DFT results

Within HSE06+D3(BJ), ordered Hf₃Te₀.₅Se₁.₅ (Amm2, No. 38) is found to have a calculated bandgap energy of 0.00 eV. ordered AlP₀.₅Sb₀.₅ (Pmc2₁, No. 26) (external pressure of 2 GPa) was studied in WC, where its average volume per atom equals 23.7 A^3/atom. Pb₅Sn₃ (R3m, No. 160) was studied in DFT-r2SCAN, where its average volume per atom equals 39.5 A^3/atom. ordered In₀.₆Ga₀.₂Al₀.₂P (Cm, No. 8) (external pressure of 2 GPa) was studied in DFT (LDA), where its calculated bandgap energy equals 1.11 eV. Within AM05, MgHg4Se3Te2 (R3m) is found to have an average volume per atom of 31.4 A^3/atom. AsCa₂La₄NSn₂ (I4/mmm, No. 139) was studied in DFT-PBEsol, where its average volume per atom equals 28.9 A^3/atom. Within rev-vdW-DF2, CdCo₃O₄ (P4̄m2, No. 115) (remark: not the ground state) is found to have a heat of formation of -0.83 eV per atom. Within AM05, AsB₃InPSb₂ (P1, No. 1) (remark: doubtful: it includes the strain energy of another functional's geometry) is found to have a ΔE_mix vs. C2 InB₃P₂Sb₂ and C2 InB₃As₂Sb₂ of 0.884 meV atom⁻¹. Ba2Zn4Bi3P (C222) (-1.5% biaxial strain in the (001) plane) was studied in optB88-vdW, where its calculated bandgap energy equals 0.00 eV. Hg₅Mg₂Te₇ (R3m, No. 160) was studied in DFT-PBEsol, where its average volume per atom equals 34.2 A^3/atom. gallium monoxide (P6₃mc, No. 186) was studied in RPA@r²SCAN, where its total-energy difference E − E_Immm equals 662.5 meV atom⁻¹. Ca4Pd4LiZn (C2/m) was studied in PET-OMat-S (machine-learned potential) (remark: without LO-TO splitting), where its top zone-centre optical mode equals 368 1/cm. Within DFT-PBEsol, ordered Mg₀.₂₅Cd₀.₅Hg₀.₂₅S₀.₅Se₀.₅ (Pm, No. 6) is found to have an electron effective mass of 0.09 m_e. Within DD-r²SCANH, Cs2Na3LiF6 (C2) is found to have a calculated lowest direct band-gap energy E_dir of 11.53 eV. Al₄Au₃Ca₂Pt₃ (Cmmm, No. 65) was studied in DFT-PBEsol (remark: doubtful: the cell and its end members may not have kept one structure), where its ΔE_mix vs. P6/mmm CaPt₃Al₂ and P6/mmm CaAu₃Al₂ equals 21.97 meV atom⁻¹. Within DFT-HSE06, Mg₂Pb₃S₅ (R3̄m, No. 166) (uniaxial [11̄00] strain of +2%) is found to have a calculated bandgap energy of 0.80 eV. SnZnS2 (C2) was studied in optB88-vdW, where its heat of formation equals -0.66 eV per atom. cubic MnZrF6 (Fm-3m) (+1% biaxial strain in the (001) plane, other dimensions held) was studied in PET-OMat-S (machine-learned potential) (remark: without LO-TO splitting), where its top zone-centre optical mode equals 604 1/cm. BiSbSe₂Te (P2₁/m, No. 11) was studied in BEEF-vdW, where its harmonic mean of the directional hole effective masses equals 0.647 m_e, its modulus of rigidity (Hill average) equals 8.77 GPa, its Young's modulus E in the Hill approximation equals 21.41 GPa and its Poisson's ratio from the Hill-averaged bulk and shear moduli equals 0.221. Within MACE-MPA-0 (machine-learned potential), Ag₄Au₃CuP₄ (I4̄2m, No. 121) (remark: without LO-TO splitting) is found to have a top zone-centre optical mode of 272 1/cm. ordered In₀.₅Al₀.₂₅Ga₀.₂₅Se (Cm, No. 8) was studied in DFT-HSE06, where its average volume per atom equals 28.3 A^3/atom. Cl₄Cs₂F₂Mn (I4/mmm, No. 139) was studied in rMS-RPBEl, where its heat of formation equals -1.85 eV per atom. Within HSE12s, ordered BeS₀.₅Se₀.₅ (P4̄m2, No. 115) (external pressure of 2 GPa) is found to have a calculated lowest direct band-gap energy E_dir of 3.570 eV. Within DFT-r2SCAN, ordered Sn₀.₇₅Ge₀.₂₅O₂ (P4̄m2, No. 115) (biaxially strained by +2% in the (110) plane) is found to have an ε(0) of 15.0. Within DFT (LDA), B19 PtV is found to have a lowest zone-center optical phonon frequency (negative if imaginary) of 100.5 1/cm. CuS₃SnY (Ama2, No. 40) was studied in PET-OMat-S (machine-learned potential), where its bulk modulus B0 equals 37 GPa. Within LC-ωPBE, Ga2TaBiO8 (Cmmm) is found to have a calculated lowest direct band-gap energy E_dir of 7.132 eV. Within DFT-PBEsol, PdRb₂S₂ (Immm, No. 71) is found to have a heat of formation of -0.94 eV per atom. Within SCAN, full-Heusler Co₂FeIn (remark: doubtful: it includes the strain energy of another functional's geometry) is found to have a heat of formation of -0.01 eV per atom. Within DFT-PBEsol, MgScCu2 (Fm-3m) (+1% biaxial strain in the (111) plane) is found to have an average volume per atom of 15.9 A^3/atom. Within DFT (LDA), 3R-copper indium oxide ([112̄0]–[11̄00] shear strain: +2.4%) is found to have a lowest zone-center optical phonon frequency (negative if imaginary) of 123.9 1/cm. ordered Sc₂In₀.₅Ga₀.₅C (P6̄m2, No. 187) was studied in SevenNet-l3i5 (machine-learned potential), where its heat of formation equals -0.58 eV per atom.